Relaxed structures from a DFT study of the aqueous cleavage of the Mo-N bond of MoO2(OH)-NHMoO2OH (a cluster model of the oxidised surface of a nitride of Mo) by acid hydrolysis with H3O⁺; 3 further explicit waters, hydrolysis

They can include metastable forms and fragments. Learned potentials proposed many of the starting structures.

The reactants' complex (12 H, 2 Mo, 1 N and 10 O atoms, charge +1, singlet), relaxed in B3LYP-D4 in a continuum of water:
25
pbc="F F F"
O 2.404 -0.599 -0.601
Mo 1.657 -1.932 0.203
O 0.982 -1.432 1.727
O 2.796 -3.188 0.443
N 0.106 -2.664 -1.031
Mo -1.531 -1.41 -1.492
O -2.345 -1.019 -0.021
O -0.926 0.029 -2.26
O -2.589 -2.249 -2.547
O 1.752 1.939 0.102
O 0.477 1.054 2.201
O -0.603 2.219 -0.937
O -1.882 1.379 1.18
H 0.66 0.057 2.087
H -0.267 -3.521 -0.594
H -0.716 1.392 -1.523
H 2.462 2.6 0.062
H 0.529 -2.968 -1.922
H 2.119 1.081 -0.231
H 1.042 1.501 1.489
H -0.489 1.2 1.913
H 0.357 2.201 -0.6
H -1.179 2.035 -0.123
H -2.633 1.798 1.631
H -2.185 0.498 0.843

The products' complex (12 H, 2 Mo, 1 N and 10 O atoms, charge +1, singlet), relaxed in B3LYP-D4 in a continuum of water:
25
pbc="F F F"
O -1.762 0.95 3.384
Mo -1.204 0.585 1.837
O -0.908 2.054 1.011
O -2.71 -0.12 0.984
N 0.915 0.568 2.42
Mo -0.741 -1.103 -2.209
O 0.461 -1.486 -0.988
O -0.418 0.51 -2.78
O -0.723 -2.363 -3.616
O -2.302 -1.147 -1.465
O -0.44 -1.414 1.452
O 0.719 2.135 -1.127
O 2.29 0.376 -0.214
H -2.637 -0.513 0.069
H 1.16 1.452 2.877
H 0.036 -2.384 -4.226
H 0.243 1.59 -1.843
H 1.529 0.468 1.595
H 1.134 -0.192 3.07
H -1.148 -2.082 1.471
H -0.021 -1.497 0.531
H 1.804 -0.416 -0.55
H 0.068 2.229 -0.377
H 1.452 1.49 -0.765
H 3.201 0.311 -0.541

The products' complex (12 H, 2 Mo, 1 N and 10 O atoms, charge +1, singlet), relaxed in B3LYP-D4 in a continuum of water:
25
pbc="F F F"
O 0.181 -0.926 3.732
Mo 0.147 -0.142 2.229
O 0.476 1.508 2.436
O -1.68 -0.194 1.783
N 2.344 -0.494 2.007
Mo -1.461 1.791 -1.63
O 0.341 2.275 -1.334
O -2.268 1.7 -0.124
O -1.55 0.154 -2.473
O -2.238 2.942 -2.603
O 0.399 -1.168 0.413
O -1.761 -1.964 -0.924
O 1.978 0.007 -1.224
H -1.985 0.433 1.081
H 2.572 -1.492 1.966
H -1.658 -0.684 -1.921
H 0.73 3.016 -1.834
H 2.846 -0.098 2.808
H 2.731 -0.06 1.162
H -0.427 -1.481 -0.053
H 1.033 -0.771 -0.288
H -2.577 -1.976 -0.395
H -1.711 -2.834 -1.355
H 2.046 -0.395 -2.104
H 1.492 0.85 -1.355

The products' complex (12 H, 2 Mo, 1 N and 10 O atoms, charge +1, singlet), relaxed in B3LYP-D4 in a continuum of water:
25
pbc="F F F"
O 2.747 -0.316 1.966
Mo 1.163 0.13 1.55
O 0.362 0.383 3.022
O 0.337 -1.47 0.94
N 1.765 2.244 1.4
Mo -1.128 -1.192 -2.381
O -0.361 0.543 -2.196
O -2.675 -1.298 -1.404
O 0.022 -2.288 -1.751
O -1.468 -1.583 -3.997
O 1.897 0.35 -0.62
O -2.387 -1.745 1.088
O -0.635 1.196 0.522
H -1.409 -1.63 1.173
H 2.21 2.559 2.269
H 0.454 -1.805 0.023
H -2.782 -1.054 1.643
H 0.962 2.856 1.225
H 2.437 2.388 0.64
H 1.212 0.429 -1.323
H 2.488 -0.371 -0.89
H -0.672 1.121 -0.457
H -2.611 -1.475 -0.382
H -0.456 1.21 -2.9
H -1.472 0.818 0.839

The products' complex (12 H, 2 Mo, 1 N and 10 O atoms, charge +1, singlet), relaxed in B3LYP-D4 in a continuum of water:
25
pbc="F F F"
O -0.734 -1.171 -0.811
Mo -1.9 -0.024 0.169
O -2.81 0.681 -1.074
O -2.962 -1.069 0.981
N -2.418 1.6 1.576
Mo 2.867 -0.688 -0.172
O 2.375 0.933 0.074
O 4.481 -0.876 0.317
O 1.668 -1.756 0.839
O 0.576 -0.381 -3.078
O 2.75 -1.104 -1.955
O -0.356 -0.223 1.857
O -0.302 1.591 -0.225
H 0.416 -0.798 1.636
H -1.911 2.461 1.348
H -0.081 -1.736 -0.354
H 0.525 0.582 -3.185
H -3.42 1.81 1.53
H -0.007 -0.592 -2.309
H 1.912 -0.777 -2.471
H 1.974 -2.564 1.29
H -0.719 -0.568 2.689
H -2.203 1.367 2.55
H 0.644 1.343 -0.102
H -0.365 1.959 -1.122

The reactants' complex (12 H, 2 Mo, 1 N and 10 O atoms, charge +1, singlet), relaxed in B3LYP-D4 in a continuum of water:
25
pbc="F F F"
O 2.127 0.184 0.454
Mo 1.765 1.86 0.296
O 3.199 2.764 0.192
O 0.783 2.446 1.723
N 0.775 2.133 -1.365
Mo -0.696 1.086 -2.098
O -1.736 0.644 -0.812
O -1.52 2.064 -3.216
O -0.05 -0.411 -2.976
O -1.546 -0.85 1.46
O 0.627 -1.946 0.705
O 0.181 -2.764 -1.733
O -0.564 0.958 3.267
H 0.216 1.838 2.353
H 1.078 2.932 -1.94
H 0.035 -1.3 -2.518
H -2.315 -1.414 1.64
H -1.765 -0.317 0.659
H -0.629 -3.298 -1.807
H 1.238 -1.15 0.614
H -0.273 -1.576 1.043
H 0.891 -3.316 -2.104
H 0.469 -2.308 -0.229
H -1.013 0.288 2.695
H -1.277 1.455 3.699

The reactants' complex (12 H, 2 Mo, 1 N and 10 O atoms, charge +1, singlet), relaxed in B3LYP-D4 in a continuum of water:
25
pbc="F F F"
O 2.57 0.374 2.95
Mo 1.445 -0.51 1.69
O 0.202 -1.037 2.713
O 2.288 -1.916 1.238
N 0.334 -0.469 -0.183
Mo -1.82 -0.558 -0.216
O -1.98 0.687 0.94
O -1.957 -2.022 0.622
O -3.47 -0.534 -1.165
O -1.19 -1.642 -2.182
O 2.928 0.654 0.267
O 0.551 1.622 1.543
O -1.286 1.151 -1.752
H 3.171 0.223 -0.569
H 0.722 -1.237 -0.739
H 3.405 0.743 2.614
H -0.712 -2.484 -2.088
H 0.591 0.383 -0.689
H -1.965 -1.841 -2.734
H 2.685 1.566 0.037
H -3.688 0.233 -1.721
H -0.424 1.599 1.45
H 0.739 2.154 2.333
H -1.833 1.949 -1.667
H -1.307 0.912 -2.693

The reactants' complex (12 H, 2 Mo, 1 N and 10 O atoms, charge +1, singlet), relaxed in B3LYP-D4 in a continuum of water:
25
pbc="F F F"
O 1.114 0.552 2.857
Mo 0.33 -0.321 1.367
O -1.32 -0.389 1.779
O 0.877 -1.926 1.45
N -0.082 -0.546 -0.789
Mo -2.144 -0.677 -1.19
O -2.301 1.015 -1.086
O -2.329 -1.088 -2.818
O -3.635 -1.221 -0.164
O 2.209 2.816 -0.322
O 2.363 0.231 0.445
O -0.107 1.833 0.692
O -1.58 -2.846 -0.689
H 2.458 1.157 0.106
H 0.429 -1.365 -1.131
H 2.081 0.523 2.955
H 2.701 3.496 0.166
H 0.296 0.266 -1.289
H 2.288 3.057 -1.259
H 2.711 -0.357 -0.244
H -3.878 -2.164 -0.18
H -0.886 1.935 0.114
H 0.637 2.336 0.276
H -1.291 -3.024 0.222
H -0.939 -3.292 -1.268

The reactants' complex (12 H, 2 Mo, 1 N and 10 O atoms, charge +1, singlet), relaxed in B3LYP-D4 in a continuum of water:
25
pbc="F F F"
O 2.179 0.477 3.168
Mo 2.402 -0.268 1.443
O 3.153 -1.783 1.498
O 3.546 0.818 0.818
N 1.25 -0.165 -0.325
Mo 0.032 1.653 -0.526
O 1.202 2.406 -1.493
O 0.321 2.208 1.054
O -1.605 2.521 -0.931
O -1.405 0.075 0.526
O 0.401 -1.201 2.069
O -2.373 -1.443 -1.462
O -0.627 0.421 -2.349
H -0.393 -0.792 1.637
H 0.663 -0.998 -0.431
H 1.581 -0.002 3.77
H -2.111 0.539 1.007
H 1.896 -0.166 -1.123
H -1.861 -0.544 -0.106
H 0.345 -2.154 1.886
H -1.949 2.434 -1.837
H -2.146 -2.387 -1.482
H -3.31 -1.392 -1.714
H -1.267 -0.317 -2.182
H 0.074 0.061 -2.915
